Calculated properties

Compound	Theory	Remark	Barrier height ΦBn [eV]	Barrier height ΦBp [eV]
WC(10-10) on top of AgGaS2(101)	r²SCAN+rVV10 with HSE06 band edges	this method failed a lab check: a barrier's change between two metals on one substrate	0.64	1.63